[HSE06] diamond-cubic Ge [Fd-3m], interstitial F, charge -1: F-Ge bond length (4 nearest Ge atoms) = 2.42 Å, spring constant along the F–Ge axis for each of the 4 nearest Ge atoms = -0.3 eV/Å², d(F–Ge) for the 5th–10th nearest Ge atoms = 2.86 Å, radial spring constant between fluorine and the 5th to 10th closest germanium atoms = 0.7 eV/Å²